DFT results

Compound  Space group  System  Theory  Remark  Result
Sc–O bond cleavage by F⁻ in the scandium silicate cluster model Sc(OH)2(H2O)-OSi(OH)3 in aqueous solution  -  3 extra explicit H2O, [etchant] = 1 M, incoming ligand coordinates to the metal first  LC-ωPBE-D3(BJ)/SMD//B3LYP-D4  this method missed its lab check; the metal has fewer neighbors than in many solids, so may react far more easily than its film; the metal may hold too few waters; ωB97M-V's barriers on metals are below measured ones; forms with a further bridge, which can be much lower, were left out  activation free energy at 25 °C (largest rise from the reactants or any earlier minimum) 42.5 kJ mol⁻¹; log₁₀(k_TST/s⁻¹) per bond (25 °C, [etchant] = 1 M) 5.3
PSG with a cation fraction P/(P + Si) of 1/9 (model Si32P4O74)  -  reaction Si-O + H2S → Si-SH + H-O of one molecule with one Si-O bond, local geometry of one site selected for a low transition state: Si–O 1.63 Å, Si–O–Si 127°, 4 O nearest neighbours at the attacked Si, 2 Si at the leaving O  PBE0-D3(BJ) on r2SCAN+rVV10 geometries  barely checked against measurements; the glass is a bond-switching model; probably about 0.2 eV too low, to judge by coupled cluster on molecules  TS energy (relative to the isolated molecule and bare glass) 1.03 eV; ΔE‡ relative to the molecule's lowest minimum beside the bond 1.38 eV
SiH2Cl adsorbed on Ni/Si-terminated NiSi(111) precovered with 7.8 Ni per nm²  -  1.16 nm² cell  rev-vdW-DF2  an adsorbed state may be short-lived  shortest adsorbate-to-substrate Si–Ni bond distance 2.26 Å; shortest adsorbate-to-substrate H–Ni bond distance 1.60 Å; shortest adsorbate-to-substrate Cl–Ni bond distance 2.35 Å; d_max(Si-H) within the adsorbate 1.73 Å; intra-adsorbate Si–Cl bond length 2.25 Å
a Si vacancy near the interface of Si2N2O on Si(001)  -  0.9 Å into the Si from interface 1, at a site bonded to 2 N + 2 Si  DFT-HSE06  one site in one model; a nearby site is lower; a lower state of another sort isn't counted; includes a wider rearrangement of the stack; the carrier is trapped on other atoms nearby; its rebonding leaves an atom further out short of a bond; not converged with the cell's size; this method missed its lab check  spacing of the (q/q−1) and (q+1/q) charge transition levels, U_eff = ε(q/q−1) − ε(q+1/q), at q = -2 0.51 eV
PbZrO3  Pbam  interstitial Ru, in the growth that favours it most, with chemical potentials relative to the elements of 0 eV for Ru  r2SCAN with HSE06 band edges  a lower state may be missing; not checked against measurements  energy of formation for net charge +4 with the electron chemical potential at the VBM -4.12 eV; energy of formation for net charge +3 with the electron chemical potential at the VBM -2.76 eV; energy of formation for net charge +2 with the electron chemical potential at the VBM -1.43 eV; energy of formation for net charge +1 with the electron chemical potential at the VBM 0.63 eV; energy of formation for net charge 0 with the electron chemical potential at the VBM 3.13 eV; energy of formation for net charge -1 with the electron chemical potential at the VBM 6.59 eV
nickel disilicide  No. 225  vacancy-mediated migration of Co, substituting for Ni, as a complex with a vacant Ni site  DFT-r2SCAN  not checked against measurements; an upper bound; activation energies built on it missed their lab check  3D migration barrier 4.05 eV; E_saddle,max (solute hops) − E_min (solute–vacancy pair) 3.97 eV
bare Ag(111)  -  ordered monolayer of the amine C12H27N (R-NH2 → RNH2*, R = dodecyl), 5.56 molecules per nm², 2 per cell  BEEF-vdW on rev-vdW-DF2 geometries  this kind of calculation missed its lab check; such changes were mostly too negative; not every molecule is bonded to the surface  WF shift vs. uncoated substrate -1.67 eV
amorphous SiO2 with 2.1 OSiMe3 and 2.1 OH per nm²  -  O atom (in C5H8O2; bonded to H and C; donating an H bond to O) of reacted acetylacetone (enol) (turned into C6H11O2 (with CH3 from the slab, on Si)), coverage 0.69 per nm²  PBEsol ΔSCF on r2SCAN+rVV10 geometries  not checked against measurements; one small patch, and a learned potential made the glass; the surface is metastable, as it has a lower form; other products may be lower  O 1s BE shift vs. O bound to H and C in Hacac vapor -1.02 eV
single W adatom on θ-TaN(0001) carrying a complete NH layer on the next N sites  -  -  r2SCAN+rVV10  this method missed its lab check on metal adatoms; the adatom is metastable, as it's lower once it enters or rearranges the surface; it has partly or wholly broken a bond of the surface; the program warned about an electronic state; the slab's magnetism may be an artefact; an idealized termination  adsorption energy relative to the free atom (negative = bound) -6.261 eV
amorphous gallium-zinc oxide (1:2 Ga:Zn)  -  11 O atoms (those within 4 Å of the defect) at an O vacancy holding one H (charge +1; as H on metal; the missing O was bonded to 1 Ga and 3 Zn; nearest metals Ga at 1.8 Å, Zn at 2.0 Å, Zn at 2.3 Å, Zn at 3.1 Å and Ga at 3.4 Å)  DFT-r2SCAN  not checked against measurements; a learned potential made the glass; includes a lasting rearrangement of the glass; without the cell's charged background, about 0.2 eV higher per unit of positive charge  average defect-induced change in the initial-state O 1s binding energy of the same atoms 0.25 eV
cubic yttrium sesquioxide  No. 206  N replacing O (N_O), spin magnetic moments of 1 and 0 μB in charge states 0 and -1, respectively  DD-r2SCAN  the host also self-traps holes; such values missed their lab check  Eem^vert (h⁺ capture, initial q = -1) 2.17 eV; vertical absorption energy for exciting a valence band electron to the defect at charge 0 4.43 eV
In-Ga-Zn oxide (amorphous, 4:1:1 metal atomic ratio)  -  O atom (bonded to 1 In, 1 Ga and 2 Zn; 2.69 Å from the defect) at an O vacancy holding one H (charge +1; as H on metal; the missing O was bonded to 2 In, 1 Ga and 1 Zn; nearest metals Ga at 1.9 Å, In at 2.3 Å, Zn at 2.5 Å, In at 2.7 Å and In at 3.9 Å)  HSE06 on r2SCAN geometries  such values missed their lab check; a learned potential made the glass  ¹⁷O quadrupole coupling constant (C_Q) -3.77 MHz
amorphous-phase In2O3  -  O atom (bonded to 3 In; to 4 In without the defect; 3.34 Å from the defect) at an O vacancy with one H 2.6 Å away (charge -1; as H on metal; the missing O was bonded to 4 In; the metals nearest to the vacant site are In at 1.8 Å, In at 2.1 Å, In at 2.3 Å, In at 3.0 Å and In at 3.9 Å)  DFT-r2SCAN  such values missed their lab check; a learned potential made the glass; it may ionize in a larger cell; metals trap two of the electrons, and in HSE06 such forms are almost never as stable as charge +1  ¹⁷O quadrupole coupling constant (C_Q) -2.07 MHz; asymmetry parameter of the nuclear quadrupole interaction 0.82
monoclinic hafnium(IV) oxide  -  Ti replacing Hf paired with Si replacing Hf (Ti_Hf–Si_Hf), q = -1, point group C1  PBEsol at r2SCAN's lattice  -  mean separation of the defect's silicon atom from 3 neighbouring oxygen atoms 1.666 Å
gas-phase dissociative ionization e⁻ + WCl5(NMe3) → WCl4(NMe3) + Cl⁺ + 2 e⁻  -  -  PBE0-D3(BJ)//ωB97X-D3(BJ)  not checked against measurements  0 K thermochemical threshold energy 15.50 eV
amorphous Al2O3/amorphous SiO2 heterostructure  -  Al atom (bonded to 1 H at 1.61 Å and 3 O at 1.72 to 1.83 Å; bonded to the added H; 2.4 Å into the amorphous Al2O3 from the interface) at an O vacancy with added 2 H (charge 0; 0.8 Å into the amorphous Al2O3 from the interface) in a stack  DFT-HSE06  one small model of the interface  IAO atomic charge of aluminum in the electronic ground state 1.20 e
amorphous gallium-zinc oxide (2:1 Ga:Zn)  -  Ga atom (bonded to 4 O at 1.80 to 1.85 Å), no defects, quench #3  HSE06 on r2SCAN geometries  such values missed their lab check; a learned potential made the glass  nuclear quadrupole coupling constant C_Q of ⁷¹Ga 11.0 MHz
amorphous indium-zinc oxide (5:1 In:Zn)  -  O atom (bonded to 3 In; 3.33 Å from the defect) at interstitial H (charge -1; as H on metal; nearest metals In at 1.9 Å, In at 2.0 Å, In at 2.8 Å, Zn at 3.0 Å and In at 3.2 Å)  HSE06 on r2SCAN geometries  such values missed their lab check; a learned potential made the glass; usually not the lowest form at this charge; includes a lasting rearrangement of the glass  ¹⁷O quadrupole coupling constant (C_Q) 5.21 MHz
alpha-Al2O3  R-3c  Cl on O's site next to Zr on Al's site, charge 0, spin 1, about C1 symmetry, nucleus: Zr with 5 O at 2.11 to 2.31 Å and 1 Cl at 2.35 Å, part of the defect and with the most spin  r2SCAN on HSE06 geometries  hardly checked against measurements for such a metal; the ground state is unsure; the orbital term is left out, and may be large; the isotropic part lacks core polarization; in a test radical the isotropic part was over 25% off the all-electron value  axial hyperfine parameter b of ⁹¹Zr (defined by A∥ = a + 2b) -9.34 MHz
Mn at the coincidence interface of Ir(111) with bcc Ta(110)  -  substituting on the most compressed Ir site, one solute atom per 0.77 nm², matched at 6:5 surface cells, rotated by 19.5°, Ta strained by 0.8% and -1.3%  DFT-r2SCAN  not checked against measurements; an idealized interface, with no sites tried inside the Ta  segregation energy relative to a substitutional site in bulk Ir (negative = favorable segregation) -0.06 eV
Si3H8* → SiH3SiH2SiH2* + H* step on Si-terminated t-MoSi2(112) at a (CH3)3CN precoverage of 2.4 nm⁻²  -  simulation cell of 1.65 nm² in the surface plane  harmonic transition-state theory on RPBE//rev-vdW-DF2  -  log10 of the backward rate constant in site⁻¹ s⁻¹ at 300 °C and unit coverages -1.3; log10 of the unblocked reaction probability per gas-surface encounter at 300 °C (no blocking by the layer) -19.9
YCoGe2  No. 63  single-crystalline, (110) top surface, I ∥ [001], specularity parameter p = 0 at all surfaces  r2SCAN + a Boltzmann size-effect model  not checked against measurements; its bulk resistivity comes from a calculation that missed its lab check  film resistivity ρ at t = 5 nm, T = 295 K 22.0 μΩ cm; film resistivity ρ at t = 10 nm, T = 295 K 18.2 μΩ cm; film resistivity ρ at t = 20 nm, T = 295 K 16.1 μΩ cm
clean Co(0001) surface  -  C atom (bonded to 2 H and 2 C; one of 2 alike) of intact adsorbed BuNH2, adsorbate coverage of 1.19 per nm²  PBEsol ΔSCF on r2SCAN+rVV10 geometries  its lab check passed, but had no case like this; the hole is probably overscreened in this small cell  C 1s core-level binding energy relative to EF (calibrated against one experimental peak) 284.94 eV
single adatom of Co on Ru(0001) with one quarter of its top-layer sites taken by Sb  -  -  DFT-PBEsol  the added element's arrangement is assumed  place-exchange energy with a surface atom -1.839 eV
hydroxylated m-ZrO2(-111) slab with 4.5 bridge-bonded OH per nm² of surface  -  N atom (bonded to 2 N, and to Zr of the surface) of intact adsorbed benzotriazole, adsorbate coverage of 0.75 per nm²  r2SCAN on r2SCAN+rVV10 geometries  at best metastable, as a reacted form is lower; a bond of the surface opens  ground-state QTAIM charge of N -0.22 e; Bader atomic charge q(N) in the core-hole final state, hole charge counted -0.46 e; increase in the adsorbate's Bader electron population with the core hole (an overestimate of the charge transfer) 0.13
elemental silicon  -  Cl in an interstitial position paired with a substitutional Te dopant (Cl_i–Te_Si), energetically preferred configuration in each charge state  DFT-r2SCAN  -  ΔV_rel (q = +1, EF = EV) 32.1 Å³; relaxation volume in charge state +1 with the Fermi level at the conduction band minimum 29.3 Å³; lower bound over defect orientations of the formation energy change per unit tensile biaxial strain in the (001) plane, charge +1, Fermi level at VBM -269 meV/%; largest (most positive) strain derivative of the formation energy among defect orientations, (001) biaxial tension, charge state +1, Fermi level at the valence band maximum -228 meV/%; dE_f/dε for uniaxial stress ∥ [110] (ε > 0 in tension, q = +1, EF = E_VBM, min. over orientations) -224 meV/%; maximum strain derivative of the defect formation energy over orientations, uniaxial tension along [110], charge state +1, Fermi level at the VBM -28 meV/%
In-Ga-Zn oxide (amorphous, 1:3:6 metal atomic ratio)  -  O atom (bonded to 1 Ga and 2 Zn; 3.36 Å from the defect) at an O vacancy (charge 0; the missing O was bonded to 4 Zn; nearest metals Zn at 1.6 Å, Zn at 1.8 Å, Zn at 1.9 Å, Zn at 2.6 Å and Ga at 3.5 Å)  HSE06 on r2SCAN geometries  such values missed their lab check; a learned potential made the glass  ¹⁷O quadrupole coupling constant (C_Q) 5.11 MHz
ordered Hf0.5Zr0.5O2  No. 7  N replacing O paired with C replacing O (N_O–C_O), polar orthorhombic phase, Hf and Zr in alternate (001) planes, charge -1, at a 4-fold site of O and a 3-fold site of O, C1 symmetry, local vibrational mode: the only one, mainly a stretch of N-C  RPBE at r2SCAN's lattice  its lab check passed, but had no case like this  harmonic vibrational frequency 843 cm-1
TiAl3  I4/mmm  Ar trapped at a vacancy of Al, the lowest of the inequivalent Al sites  PBEsol on rescaled r2SCAN geometries  not checked against measurements; the lowest interstitial has a host atom off its site, which may take a high barrier to reach; in the undisturbed crystal it would dissolve less, bind to vacancies much more strongly and perhaps move faster  log10 of the vacancy concentration per host atom required to trap 50% of the Ar at 100 °C -64.8; log10 of the vacancy concentration per host atom required to trap 50% of the Ar at 400 °C -35.9; log10 of the vacancy concentration per host atom required to trap 50% of the Ar at 800 °C -22.4
cobalt disilicide  No. 225  vacancy-mediated migration of Rh, substituting for Co, as a complex with a vacant Co site  PBEsol on r2SCAN geometries  not checked against measurements  binding energy of the solute–vacancy pair (positive values mean binding) 0.00 eV
otherwise H-saturated 3C-SiC(001)-2×1 slab  -  reaction N2(g) → N2* (addition to dangling bonds; one N atom bonds to each site) at the two atoms of one dimer (bare Si and bare Si), 1.52 nm² slab cell  RPBE//r2SCAN+rVV10  not checked against measurements  energy of reaction, from isolated reactants to product 0.90 eV
In-Ga-Zn oxide (amorphous, 2:3:1 metal atomic ratio)  -  O atom (bonded to 3 In and 1 Zn; 3.80 Å from the defect) at an O vacancy with one H 3.0 Å away (charge -1; as H on metal; the missing O was bonded to 2 Ga and 1 Zn; the metals nearest to the vacant site are Zn at 1.8 Å, In at 2.0 Å, In at 2.5 Å, Ga at 3.3 Å and Ga at 3.5 Å)  DFT-r2SCAN  not checked against measurements; a learned potential made the glass; metals trap two of the electrons, and in HSE06 such forms are almost never as stable as charge +1; includes a lasting rearrangement of the glass; without the cell's charged background, about 0.2 eV higher per unit of positive charge; with the core hole its sign may differ  initial-state O 1s core-level shift (CLS) from the mean O binding energy in the defect-free film -0.20 eV; initial-state chemical shift of the O 1s XPS binding energy from the same atom's defect-free value -0.02 eV